Calculated properties

| Formula | Space group | Case | Functional | Remark | Result | lab value |
|---|---|---|---|---|---|---|
| SnHgCu2SSe3 | Cm | [001] axis strained uniaxially by -0.5% | r2SCAN | - | cell parameter a 8.196 angstrom; b-axis lattice constant 8.224 angstrom; unit-cell parameter c 6.945 angstrom; mass per unit volume 6.241 g/cm^3; ⟨dNN⟩ 2.398 angstrom; shortest Sn–neighbor distance in the first coordination shell 2.467 angstrom | - |
| Cd2GeTe4 | I-42m | - | HSE06 | - | formation energy -0.35 eV/atom | - |
| MgCo3V4O12 | Im-3 | - | r2SCAN | - | largest local magnetic moment (spin contribution) 2.510 μ_B | - |
| CrTiHf2N4 | Pmm2 | biaxially strained by -0.8% in the (100) plane | HSE06 | - | largest local magnetic moment (spin contribution) 2.903 μ_B | - |
| Nb2FeS6 | Cc | - | mTASK | - | magnetization M 0.01 μB per atom | - |
| Sb2SSe2 | R3m | - | SevenNet-l3i5 (machine-learned potential) | doubtful: it includes the strain energy of another functional's geometry | formation energy -0.23 eV/atom | - |
| InIr2Y | P63/mmc | [1-100] axis strained uniaxially by +4.5% | PET-MAD-S 1.6 (machine-learned potential) | - | cell volume per atom 19.8 Å^3/atom | - |
| HgAgSI | Pmma | - | evGW0@r2SCAN | - | theoretical Eg (direct) 2.544 eV | - |
| B20 manganese monosilicide | - | biaxially strained by +1% in the (110) plane | OFR2 | - | density of electronic states g(E) within roughly 0.2 eV on either side of the Fermi level 0.482 states/eV per atom; spin polarization near the Fermi level -77.06 %; largest local magnetic moment (spin contribution) 1.107 μ_B | unstrained MnSi (B20, P213): ordered moment = 0.4 μB (for Mn, approximate, low-temperature helical phase) |
| ZnMnAgAsTe4 | I-4 | - | BEEF-vdW | - | magnetization M 0.62 μB per atom | - |
| Al5NiMn4 | P4/mmm | biaxially strained by +2% in the (100) plane | PET-OMat-S (machine-learned potential) | - | energy relative to the unstrained structure 8.934 meV/atom; mean in-plane stress σ∥ (positive = tensile) 5.314 GPa | - |
| ordered GaAs0.4Sb0.6 | I-4m2 | - | r2SCAN | - | formation energy -0.29 eV/atom | - |
| VMo2Nb3C2N4 | Cm | - | HSE12s | - | theoretical band gap 0.00 eV | - |
| krypton | Fm-3m | at a pressure of 4 GPa | rVV10 | - | cell volume per atom 31.8 Å^3/atom | - |
| ZrTiSSe3 | Pm | - | rev-vdW-DF2 | - | formation energy -1.32 eV/atom | - |
| Ba3OS2 | P-3m1 | P3m1-type order, 17% pairs of dissimilar atoms | TASK | - | hole effective mass mh* harmonically averaged over directions 0.770 m_e | - |